Computed values

At the r2SCAN level, TaGe in No. 216 shows a volume per atom of 25 Å3/atom. According to LDA, the SrZnO2(10-10) surface in No. 152 (thickness t = 6.5 Å) has an E_vac − E_CBM of 1.8 eV. According to HSE06, ordered Hf0.5Ti0.5RhSi in No. 31 has a calculated band gap of 0.0 eV. According to r2SCAN, a (100) surface slab of Mg2TaN3 (thickness ≈ 10 Å, indexed as {11-20} in the underlying hexagonal cell, Cd substituted for the outermost Mg) has a calculated band gap of 1.9 eV. At the r²SCAN+D3(BJ) level, Tl3Ga3Se4Te2 in Cm shows a ΔEf of -0.4 eV per atom. At the PBEsol level, YRhPtSi2 in I-4m2 shows a DOS within ~0.4 eV of EF of 0.499 states/eV per atom. At the r2SCAN level, gold incorporated on the silicon sublattice in sinoite (Si2N2O) (1/16 substitution) shows an energy of substitution of 10.5 eV. According to PBEsol, boron incorporated on the nitrogen sublattice (site 1 of 2) in Zr7C3N4 in No. 12 (1/12 substitution) has a DOS within ~0.4 eV of EF of 0.249 states/eV per atom. According to r²SCAN+rVV10, the BaNiSi(001) surface in No. 64 (thickness t = 15.0 Å) has a DOS within ~0.2 eV of EF of 0.774 states/eV per atom. According to r2SCAN, titanium incorporated on the tantalum sublattice (site 2 of 2) in HfTaNbC3 in No. 99 (1/8 substitution) has a DOS within ~0.4 eV of EF of 0.284 states/eV per atom. According to r2SCAN, MgLa6Sn in P4/mmm has a DOS within ~0.4 eV of EF of 1.273 states/eV per atom. According to PET-OMat-S (machine-learned potential), Al8SiCN4S2 in No. 38 has a shear modulus (VRH average) of 68.97 GPa, a Young's modulus E in the Hill approximation of 174.2 GPa, a largest normal-mode wavenumber at the simulation cell's Brillouin-zone center of 738.0 cm^-1, an energy relative to the composition-weighted average of Al4CN2S and Al4SiN2S in their I-42m forms of 28.47 meV/atom, a Poisson's ratio νH in the Hill approximation of 0.263 and a polycrystalline longitudinal sound velocity of 8.790 km s⁻¹.